DFT results

Calculations on Mo-site vanadium (site 1 of 2) in Zn3Mo2O9 in P21/m (1/4 substitution) with PBEsol yield a total magnetization of the cell of 0.968 μ_B and a maximum local spin moment of 0.153 μ_B.